Simulation summary

Mn2CoPdSb2 (space group No. 160) / PET-OMat-S (machine-learned potential) / lowest optical-branch frequency at the BZ center (negative for an imaginary mode) 80.16 cm^-1
lithium indate (LiInO2) (space group No. 166), +1.5% uniaxial deformation along [0001] / PET-OMAD-S (machine-learned potential) / lowest optical-branch frequency at the BZ center (negative for an imaginary mode) 92.64 cm^-1
ordered Mg0.5Zn0.5O (space group No. 156), pressurized to 5 GPa / PBEsol / lowest optical-branch frequency at the BZ center (negative for an imaginary mode) 130.0 cm^-1 / average electronic part of the relative permittivity 3.753 / n∞ (orientational average) 1.937
FeTaSe4 (space group Cmmm) / PET-OMat-S (machine-learned potential) (remark: not the ground state) / lowest optical-branch frequency at the BZ center (negative for an imaginary mode) 12.22 cm^-1
AuSiAs (space group No. 216), lattice fixed to that of NiSiAs / PBE / lowest optical-branch frequency at the BZ center (negative for an imaginary mode) 235.7 cm^-1
Zr2Ni (space group No. 140) / PBEsol / lowest optical-branch frequency at the BZ center (negative for an imaginary mode) 125.5 cm^-1
thortveitite-type indium digermanate (space group No. 12) / r2SCAN+rVV10 / lowest optical-branch frequency at the BZ center (negative for an imaginary mode) -38.83 cm^-1
ordered Ir2In0.5Al0.5B2 (space group No. 12) / PET-MAD-S 1.6 (machine-learned potential) (remark: doubtful: it relaxed to a cell whose proportions differ from the given one's by over 8%) / lowest optical-branch frequency at the BZ center (negative for an imaginary mode) 74.82 cm^-1
rock salt tantalum monocarbide (space group No. 225), (001) plane strained biaxially by -2% / PBE / lowest optical-branch frequency at the BZ center (negative for an imaginary mode) 512.2 cm^-1
CuZnO2 (space group No. 26) / SevenNet-l3i5 (machine-learned potential) / lowest optical-branch frequency at the BZ center (negative for an imaginary mode) 49.58 cm^-1
bixbyite In2O3 (space group Ia-3) / PBEsol / lowest optical-branch frequency at the BZ center (negative for an imaginary mode) 94.67 cm^-1 / birefringence (ne − no) 0.000
lithium indium sulfide (LiInS2) (space group No. 160) / PET-OMat-S (machine-learned potential) / lowest optical-branch frequency at the BZ center (negative for an imaginary mode) 60.95 cm^-1
WMoAl10 (space group P312) / PET-OMat-S (machine-learned potential) / lowest optical-branch frequency at the BZ center (negative for an imaginary mode) 132.7 cm^-1
Nb4AsP3 (space group C2) / SevenNet-0 (machine-learned potential) / lowest optical-branch frequency at the BZ center (negative for an imaginary mode) 92.52 cm^-1
MnCoNi6 (space group No. 123) / MEAM (force field) / lowest optical-branch frequency at the BZ center (negative for an imaginary mode) 147.8 cm^-1
PtS (space group P42/mmc), -3% biaxial strain in the (100) plane / GFN1-xTB (tight binding) / lowest optical-branch frequency at the BZ center (negative for an imaginary mode) 75.53 cm^-1
In2TlAlSbAs3 (space group No. 8) / MACE-MPA-0 (machine-learned potential) / lowest optical-branch frequency at the BZ center (negative for an imaginary mode) 30.12 cm^-1
ordered Sc0.5Al0.5N (space group No. 156), -2.4% uniaxial deformation along [11-20] / PBEsol / lowest optical-branch frequency at the BZ center (negative for an imaginary mode) 194.8 cm^-1 / average electronic part of the relative permittivity 5.927 / n∞ (orientational average) 2.434
beta-Pd3Mg (space group No. 221) / PET-OMAD-S (machine-learned potential) / lowest optical-branch frequency at the BZ center (negative for an imaginary mode) 141.2 cm^-1
NbTaW2 (space group P4/mmm) / SevenNet-0 (machine-learned potential) / lowest optical-branch frequency at the BZ center (negative for an imaginary mode) 55.78 cm^-1
ScInN2 (space group P4/mmm) / PBE / lowest optical-branch frequency at the BZ center (negative for an imaginary mode) 145.9 cm^-1
vanadium disilicide (VSi2) (space group No. 139) / PET-OMat-S (machine-learned potential) / lowest optical-branch frequency at the BZ center (negative for an imaginary mode) 285.1 cm^-1
ordered Hg0.5Cd0.5S0.5Te0.5 (space group No. 156), +1.5% uniaxial deformation along [11-20] / PBEsol / lowest optical-branch frequency at the BZ center (negative for an imaginary mode) 23.98 cm^-1
Li2SrHfGe2 (space group No. 189) / PBE / lowest optical-branch frequency at the BZ center (negative for an imaginary mode) 42.94 cm^-1